GaB3Sb4 in Pmm2 by r²SCAN → formation energy 0.28 eV/atom
LaIBr2 in Cmc2_1, orthorhombic by optB86b-vdW → formation energy -2.22 eV/atom
HfSnTe3S in P-1 by rev-vdW-DF2 (remark: doubtful: it includes the strain energy of another functional's geometry) → formation energy -0.65 eV/atom
VSi2C3 in P3m1 by RPA@PBEsol (remark: doubtful: it includes the strain energy of another functional's geometry) → formation energy -0.03 eV/atom